Calculated properties

Q: What does r2SCAN+rVV10 give for the reaction BuPO3H2 → O2P(OH)Bu* + H* (by O-H scission, opening one of the surface's Si-O bonds; BuPO3H2 = butylphosphonic acid) on methylated amorphous SiO2 (a model of SiOCH), with 2.8 Si-CH3 and 1.4 OH per nm² (1.45 nm² cell) (remark: one patch of a glass that a learned potential made; the slab may have a lower form)?
A: The Bader charge of the reacting Si atom at the transition state is 3.22 e and the Bader charge of the reacting H atom at the transition state is 0.65 e.